Computed values

- gas-phase dissociation Ir(allyl)(CO)2 → Ir(CO)2 + allyl: r²SCAN-D4//ωB97X-D3(BJ) (remark: not checked against measurements) bond dissociation energy at 0 K 3.41 eV
- gas-phase dissociation AlMe3 → AlMe2 + CH3: ωB97M-V//ωB97X-D3(BJ) (remark: not checked against measurements) bond dissociation energy at 0 K 3.63 eV
- gas-phase WSF2 fragmenting into WSF and atomic fluorine: PBE0-D3(BJ)//ωB97X-D3(BJ) (remark: not checked against measurements) bond dissociation energy at 0 K 5.83 eV
- the gas-phase dissociation AlH2(NHtBu) → AlH2 + NHtBu: B2GP-PLYP-D3(BJ)//ωB97X-D3(BJ) (remark: not checked against measurements) bond dissociation energy at 0 K 4.37 eV
- gas-phase WHF2 fragmenting into WHF and atomic fluorine: r²SCAN-D4//ωB97X-D3(BJ) (remark: not checked against measurements; a ground state's spin is unsure) bond dissociation energy at 0 K 5.90 eV
- gas-phase HfCl3I fragmenting into HfCl3 and atomic iodine: r²SCAN-D4//ωB97X-D3(BJ) (remark: not checked against measurements) bond dissociation energy at 0 K 3.70 eV
- gas-phase dissociation Ga(tBu)3 → Ga(tBu)2 + tBu: ωB97M-V//ωB97X-D3(BJ) (remark: not checked against measurements) bond dissociation energy at 0 K 2.56 eV
- gas-phase ZnH(NH2) fragmenting into Zn(NH2) and atomic hydrogen: ωB97M-V//ωB97X-D3(BJ) (remark: not checked against measurements) bond dissociation energy at 0 K 3.52 eV
- the gas-phase dissociation WClBr3 → WBr3 + Cl: ωB97M-V//ωB97X-D3(BJ) (remark: not checked against measurements) bond dissociation energy at 0 K 3.84 eV
- gas-phase dissociation Nb(NtBu)Br → Nb(NtBu) + Br: ωB97M-V//ωB97X-D3(BJ) (remark: not checked against measurements) bond dissociation energy at 0 K 4.09 eV
- reaction Co(CO)(NO)(g) → Co(CO)(g) + NO(g): ωB97M-V//ωB97X-D3(BJ) (remark: not checked against measurements; spin-contaminated) bond dissociation energy at 0 K 1.89 eV
- reaction TiCl4(NH3)(g) → TiCl4(g) + NH3(g): PBE0-D3(BJ)//ωB97X-D3(BJ) (remark: not checked against measurements) bond dissociation energy at 0 K 0.67 eV